Simulation summary

Within SCAN, Au2 In4 Pd1 [R-3m] is found to have a density of states N(E) averaged over approximately EF ± 0.2 eV of 0.364 states/eV per atom.
Ga3 Hf2 [Cmcm] (ε_[010] = -0.75%, uniaxial) was studied in r2SCAN, where its density of states N(E) averaged over approximately EF ± 0.2 eV equals 0.346 states/eV per atom.
Au3 Ba1 Ge1 [I4mm] was studied in r2SCAN, where its density of states N(E) averaged over approximately EF ± 0.2 eV equals 0.429 states/eV per atom.
hexagonal molybdenum phosphide ((11-20) in-plane biaxial strain of -1%) was studied in r2SCAN+D3(BJ), where its density of states N(E) averaged over approximately EF ± 0.2 eV equals 0.366 states/eV per atom, its average Fermi velocity equals 6.486 10⁵ m/s, its energy relative to the unstrained structure equals 4.530 meV/atom and its average in-plane stress (tensile positive) equals -5.106 GPa.
Within PBEsol, NbCu3 [Fm-3m] is found to have a density of states N(E) averaged over approximately EF ± 0.2 eV of 0.367 states/eV per atom, an average Fermi velocity of 4.085 10⁵ m/s, a VRH shear modulus G of 54.35 GPa, an E_VRH of 148.3 GPa, a c11 of 208.8 GPa and a c12 of 169.7 GPa.
Within r2SCAN+SOC, Mn2Ag [I4/mmm] (remark: not the ground state) is found to have a density of states N(E) averaged over approximately EF ± 0.2 eV of 0.847 states/eV per atom, a maximum local spin moment of 3.754 μB and a largest absolute orbital contribution to an atom's magnetic moment of 0.005 μB.
Within revTPSS, BaIrSiO6 [P312] (on the lattice of BaIrGeO6) is found to have a density of states N(E) averaged over approximately EF ± 0.2 eV of 0.429 states/eV per atom, a near-EF spin polarization of 25.63 % and a maximum local spin moment of 1.225 μB.
Within HSE06, Cr1 Hf2 Ir1 [P4/mmm] is found to have a density of states N(E) averaged over approximately EF ± 0.2 eV of 0.350 states/eV per atom, a near-EF spin polarization of -73.59 % and a maximum local spin moment of 2.124 μB.